* amorphous InGaZnO4, Ga atom (bonded to 4 O; 2.76 Å from the defect) at an O vacancy holding two H (charge 0; as two H on metals; the missing O was bonded to 3 In and 1 Zn; nearest metals Zn at 1.9 Å, In at 2.2 Å, In at 2.2 Å, In at 2.3 Å and Zn at 3.0 Å): r2SCAN meta-GGA (remark: such values missed their lab check; a learned potential made the glass) ⁷¹Ga NMR quadrupolar coupling parameter C_Q -18.4 MHz, quadrupolar asymmetry parameter η$_Q$ 0.69